Calculated properties

MnRuGe [No. 194]
functional: DFT (PBEsol)
remark: doubtful: the cell is unstable against strain in DFT
elastic tensor component C11: 247.0 GPa
elastic tensor component C12: 309.0 GPa
elastic tensor component C13: 91.50 GPa
elastic tensor component C33: 388.4 GPa
elastic tensor component C44: 23.15 GPa

BaZn2Bi2 [No. 164]
functional: PET-OMAD-S (machine-learned potential)
elastic tensor component C11: 62.19 GPa
elastic tensor component C12: 21.27 GPa
elastic tensor component C13: 31.24 GPa
elastic tensor component C33: 47.83 GPa
elastic tensor component C44: -6.88 GPa

PdNi4Cu4In3 [No. 156]
functional: PET-OMat-S (machine-learned potential)
elastic tensor component C11: 212.5 GPa
elastic tensor component C12: 108.7 GPa
elastic tensor component C13: 84.08 GPa
elastic tensor component C33: 203.0 GPa
elastic tensor component C44: 19.54 GPa

ordered NiWSi1.5Ge0.5 [No. 99]
functional: DFT (PBEsol)
remark: doubtful: the cell is unstable against strain in DFT
elastic tensor component C11: 192.5 GPa
elastic tensor component C12: 212.9 GPa
elastic tensor component C13: 182.7 GPa
elastic tensor component C33: 280.9 GPa
elastic tensor component C44: 40.03 GPa

Fe3Cu [No. 221]
functional: PET-OMat-S (machine-learned potential)
elastic tensor component C11: 131.1 GPa
elastic tensor component C12: 143.1 GPa
elastic tensor component C13: 131.2 GPa
elastic tensor component C33: 150.8 GPa
elastic tensor component C44: 76.58 GPa

CsClF2 [No. 166]
functional: DFT (PBEsol)
elastic tensor component C11: 20.68 GPa
elastic tensor component C12: 13.20 GPa
elastic tensor component C13: 10.49 GPa
elastic tensor component C33: 12.52 GPa
elastic tensor component C44: -1.40 GPa

Re4FeAl5 [P4/mmm]
functional: PET-OMat-S (machine-learned potential)
elastic tensor component C11: 198.4 GPa
elastic tensor component C12: 236.4 GPa
elastic tensor component C13: 177.7 GPa
elastic tensor component C33: 249.6 GPa
elastic tensor component C44: 138.1 GPa

Gd2NBi [No. 129]
functional: SevenNet-l3i5 (machine-learned potential)
elastic tensor component C11: 73.88 GPa
elastic tensor component C12: 119.3 GPa
elastic tensor component C13: 34.34 GPa
elastic tensor component C33: 126.1 GPa
elastic tensor component C44: 12.58 GPa

TiAg2Al [No. 225]
functional: SevenNet-0 (machine-learned potential)
elastic tensor component C11: 109.4 GPa
elastic tensor component C12: 121.0 GPa
elastic tensor component C44: 37.55 GPa

CrPtGa [No. 156]
functional: MACE-MPA-0 (machine-learned potential)
remark: doubtful: the cell is unstable against strain in DFT
elastic tensor component C11: 207.6 GPa
elastic tensor component C12: 130.6 GPa
elastic tensor component C13: 95.41 GPa
elastic tensor component C33: 272.8 GPa
elastic tensor component C44: 19.25 GPa

MgTaIr2 [No. 123]
functional: PBEsol+SOC
remark: doubtful: the cell is unstable against strain in DFT
elastic tensor component C11: 144.3 GPa
elastic tensor component C12: 296.8 GPa
elastic tensor component C13: 138.5 GPa
elastic tensor component C33: 281.1 GPa
elastic tensor component C44: 93.06 GPa

Au2CuGa [No. 225]
functional: PET-MAD-S 1.6 (machine-learned potential)
elastic tensor component C11: 120.2 GPa
elastic tensor component C12: 127.9 GPa
elastic tensor component C44: 39.98 GPa